formula  symmetry  case  theory  remark  highest optical phonon frequency at Γ [1/cm]
PdCdF₆  R3̄, rhombohedral  -  GGA-PBEsol  without LO-TO splitting  574
TiTaNbRh  F4̄3m, cubic  -  GGA-PBEsol  without LO-TO splitting  246
GeGa2O4  Ama2  -  GFN1-xTB (tight binding)  without LO-TO splitting  767
IrPt₂  P3̄m1, trigonal  -  PET-OMAD-S (machine-learned potential)  without LO-TO splitting  169
Mo₂P₃  P6̄m2, hexagonal  (0001)-plane biaxial strain: +2.25%  GGA-PBEsol  without LO-TO splitting  559
Zr2TiTe6  P-3m1  -  BEEF-vdW  without LO-TO splitting  235
YNiZnSi₂  I4̄m2, tetragonal  -  HSE  without LO-TO splitting  450
ordered Cd₀.₆Zn₀.₄Se₀.₄Te₀.₆  Imm2, orthorhombic  (010)-plane biaxial strain: +2%  GGA-PBEsol  without LO-TO splitting  192